DFT results

1. RuCo₇ (space group P-6m2, No. 187): SevenNet-l3i5 (machine-learned potential) (remark: without LO-TO splitting) highest Γ-point phonon frequency 315 1/cm
2. Ru₈Ga (space group I4/mmm, No. 139): HSE06 calculated bandgap 0.0 eV
3. BaAgPS₄ (space group I-4, No. 82): SevenNet-0 (machine-learned potential) volume per atom 30 A^3/atom
4. In₃Sb₂As (space group I-4m2, No. 119): MACE-MPA-0 (machine-learned potential) enthalpy of formation -0.1 eV/atom
5. Ga₄Al₃SbAs₆ (space group R3m, No. 160), shear strain of +1.5% between the [11-20] and [0001] directions: SG4 calculated bandgap 0.0 eV
6. AlN (space group F-43m), +1.5% shear strain between [110] and [001]: r²SCAN orientationally averaged effective hole mass (harmonic average) 0.685 m_e, energy relative to the unstrained structure 1.454 meV/atom, τ 2.979 GPa
7. C₁₄H₄Se₁₂ (space group P2₁, No. 4): mTASK average electron effective mass 3.23 m_e
8. TaMnNi₂ (space group I4/mmm, No. 139): PET-OMat-S (machine-learned potential) Voigt–Reuss–Hill shear modulus 87.85 GPa, Young's modulus (Voigt–Reuss–Hill average) 221.5 GPa, second-order elastic constant C11 216.4 GPa, second-order elastic constant C12 160.8 GPa, second-order elastic constant C13 77.54 GPa, second-order elastic constant C33 323.6 GPa